Computed values

According to LDA, YSc2InN (P4/mmm) has a DOS near EF (about ±0.4 eV) of 0.485 states/eV per atom.
According to HSE06, a neutral Ta vacancy in Ta2Pd9Zn (P4/mmm) (24-atom cell) has a DOS near EF (about ±0.4 eV) of 0.436 states/eV per atom.
At the r2SCAN level, Au_{Mo} in A15 Mo3Sn (Pm-3n) (1-in-24 replacement) shows a DOS near EF (about ±0.4 eV) of 0.591 states/eV per atom.
According to r2SCAN, BaIrCu (C2/m) has a DOS near EF (about ±0.4 eV) of 0.454 states/eV per atom.
At the SOGGA level, Ga_{Ge} in BaMg2Zn2Ge2 (R-3m) (1-in-8 replacement) (remark: doubtful) shows a DOS near EF (about ±0.4 eV) of 0.286 states/eV per atom.
At the PBEsol level, neutral Ir_{Li} in KLi6IrO6 (R-3m) (28-atom supercell) shows a DOS near EF (about ±0.4 eV) of 0.315 states/eV per atom, a spin polarisation near the Fermi level of -23.93 %, a net spin magnetic moment per cell of 1.928 μB and a max. atomic spin moment ms of 0.595 μB.
According to r2SCAN+SOC, a neutral In-on-Ag antisite in ScAg2In (Fm-3m) (64-atom cell) (remark: doubtful) has a DOS near EF (about ±0.4 eV) of 0.386 states/eV per atom.
At the PBEsol level, Nb6FePd (Pm-3) shows a DOS near EF (about ±0.4 eV) of 0.945 states/eV per atom.
According to r2SCAN, neutral v_{C} (next to 4 Al and 2 Hf) in HfAlC2 (P4/mmm) (32-atom supercell) has a DOS near EF (about ±0.4 eV) of 0.347 states/eV per atom.
According to optB88-vdW, YCu4Al2 (I4/mmm) has a DOS near EF (about ±0.4 eV) of 0.365 states/eV per atom.
According to LAK, Mg14AlSn (P312) has a DOS near EF (about ±0.4 eV) of 0.403 states/eV per atom.
According to HSE06, Cu_{Ni} (site 1 of 4) in Ni2InSn (Pmm2) (1-in-12 replacement) (remark: doubtful: the average over energy may be far from the value at the Fermi level itself, and can even change the other way) has a DOS near EF (about ±0.4 eV) of 0.323 states/eV per atom.